First-principles data

## Mo(110), with half a layer of O in threefold hollows (2×1), surface Mo atom (bonded to O and 10 Mo, and to O of the adsorbate; 1.1 Å below the adsorbate-free surface's top heavy atom) beside intact adsorbed BuOH, coverage 0.89 per nm²
PBEsol ΔSCF on r²SCAN+rVV10 geometries results
remark: its lab check passed, but had no case like this
Fermi-referenced Mo 3d5/2 XPS binding energy calibrated to a single measured peak: 228.15 eV
Mo 3d5/2 chemical shift referenced to the substrate's own Mo 3d5/2 line: 0.25 eV